r2SCAN meta-GGA predicts that an O atom (of a hydroxyl; neighbours Ga at 1.85 Å (which has 4 O), In at 2.11 Å (6 O); H at 1.003 Å; 1.0 Å from the defect) at interstitial H (charge +1; as a hydroxyl; nearest metals Ga at 2.5 Å, Ga at 2.5 Å, In at 2.6 Å, Ga at 2.9 Å and Ga at 3.3 Å) in amorphous In-Ga-Zn oxide (In:Ga:Zn = 1:2:1) (remark: not checked against measurements; a learned potential made the glass; without the cell's charged background, about 0.2 eV higher per unit of positive charge; with the core hole its sign may differ) has an initial-state chemical shift of the O 1s binding energy from its mean in the defect-free film of 0.34 eV and an initial-state O 1s core-level binding energy shift relative to the same atom in the defect-free structure of 0.77 eV. r2SCAN meta-GGA predicts that an O atom (bonded to 1 In and 2 Ga; 3.79 Å from the defect) at an O vacancy holding two H (charge +2; as one H on metal and a hydroxyl; the missing O was bonded to 1 Ga and 2 Zn; nearest metals Ga at 2.1 Å, Zn at 2.2 Å, Zn at 2.5 Å, Zn at 3.3 Å and Ga at 3.9 Å) in low-density a-InGaZnO4 (ρ = 5.53 g/cm³) (remark: not checked against measurements; a learned potential made the glass; without the cell's charged background, about 0.2 eV higher per unit of positive charge; with the core hole its sign may differ) has an initial-state chemical shift of the O 1s binding energy from its mean in the defect-free film of 0.50 eV and an initial-state O 1s core-level binding energy shift relative to the same atom in the defect-free structure of 0.26 eV.